First-principles data

Within revTPSS, the (010) surface of alpha-HGaO2 (Pnma, no. 62) (4.5 Å film) is found to have a valence band maximum below the vacuum level of 8.46 eV. The (100) surface of BaCa2As2 (Cmc21) (4.6 Å film) was studied in DFT (PBEsol), where its valence band maximum below the vacuum level equals 3.18 eV. Within DFT (PBE), the (11-20) surface of AlBN2 (R3m, no. 160) (8.5 Å film) is found to have a valence band maximum below the vacuum level of 5.00 eV. Within DFT (PBE), the (010) surface of Ga5AlAs6 (Cm) (6.1 Å film) is found to have a valence band maximum below the vacuum level of 5.13 eV.